Calculated properties

Compound & Symmetry & Method & Result \\
\hline
cobalt ruthenium tantalum selenide Co₂RuTa₄Se₁₂ & C2/m & r2SCAN+rVV10 & Co-site Vzz -4.76 ×10²¹ V/m²; ηQ(Co) 0.59; magnitude of the Co quadrupole coupling constant 48.3 MHz; highest pure quadrupole resonance frequency of cobalt 9.99 MHz; Ru-site Vzz 11.7 ×10²¹ V/m²; ηQ(Ru) 0.10 \\
Mg5Pd2Pt & Pbam & r2SCAN & Pd-site Vzz -2.15 ×10²¹ V/m²; ηQ(Pd) 0.66; magnitude of the Pd quadrupole coupling constant 34.2 MHz; highest pure quadrupole resonance frequency of palladium 9.58 MHz \\
lithium magnesium plutonium oxide Li₃Mg₂PuO₆ & C2/m & r2SCAN+U & Mg-site Vzz 0.38 ×10²¹ V/m²; ηQ(Mg) 0.74; magnitude of the Mg quadrupole coupling constant 1.83 MHz; highest pure quadrupole resonance frequency of magnesium 0.505 MHz \\
Nd₆N₃S₄Cl & Pnma & r2SCAN & Cl-site Vzz 3.62 ×10²¹ V/m²; ηQ(Cl) 0.85; magnitude of the Cl quadrupole coupling constant 7.14 MHz; highest pure quadrupole resonance frequency of chlorine 3.98 MHz \\
nickel gold selenide Ni₂AuSe₃ & P3̄m1 & r2SCAN & Se-site Vzz 11.6 ×10²¹ V/m²; ηQ(Se) 0.75 \\
Ba3CaRu2O9 & P63/mmc & r2SCAN & Ca-site Vzz 0.077 ×10²¹ V/m²; ηQ(Ca) 0.00; magnitude of the Ca quadrupole coupling constant 0.076 MHz; highest pure quadrupole resonance frequency of calcium 0.016 MHz; Ru-site Vzz -0.30 ×10²¹ V/m²; ηQ(Ru) 0.00 \\
CrAu₆Zn intermetallic & P4/mmm & r2SCAN & Cr-site Vzz -0.06 ×10²¹ V/m²; ηQ(Cr) 0.00; magnitude of the Cr quadrupole coupling constant 0.219 MHz; highest pure quadrupole resonance frequency of chromium 0.109 MHz; Zn-site Vzz -0.24 ×10²¹ V/m²; ηQ(Zn) 0.00 \\
PtAuZn₂ intermetallic & P4/mmm & r2SCAN & Zn-site Vzz -1.20 ×10²¹ V/m²; ηQ(Zn) 0.00; magnitude of the Zn quadrupole coupling constant 3.55 MHz; highest pure quadrupole resonance frequency of zinc 1.07 MHz \\
Zn₂(SeO₃)F₂ & Pnma & r2SCAN & Zn-site Vzz -1.46 ×10²¹ V/m²; ηQ(Zn) 0.65; magnitude of the Zn quadrupole coupling constant 4.29 MHz; highest pure quadrupole resonance frequency of zinc 1.20 MHz; Se-site Vzz -36.9 ×10²¹ V/m²; ηQ(Se) 0.03 \\
lithium barium thorium bromide Li₂BaThBr₈ & P2/m & r2SCAN+rVV10 & Li-site Vzz -0.037 ×10²¹ V/m²; ηQ(Li) 0.99; magnitude of the Li quadrupole coupling constant 0.035 MHz; highest pure quadrupole resonance frequency of lithium 0.020 MHz; Ba-site Vzz 8.54 ×10²¹ V/m²; ηQ(Ba) 0.87 \\
CuS₂O₅ & C2/c & r2SCAN+rVV10 & Cu-site Vzz -9.36 ×10²¹ V/m²; ηQ(Cu) 0.01; magnitude of the Cu quadrupole coupling constant 49.8 MHz; highest pure quadrupole resonance frequency of copper 24.9 MHz; S-site Vzz -22.0 ×10²¹ V/m²; ηQ(S) 0.44 \\
TiFe2Zn & P4/mmm & r2SCAN & Ti-site Vzz -1.51 ×10²¹ V/m²; ηQ(Ti) 0.00; magnitude of the Ti quadrupole coupling constant 9.02 MHz; highest pure quadrupole resonance frequency of titanium 1.93 MHz; Fe-site Vzz -3.18 ×10²¹ V/m²; ηQ(Fe) 0.02 \\